Compound  Symmetry  Functional  Theoretical band gap Eg [eV]
Y3C  R-3c  DFT (PBEsol)  0.00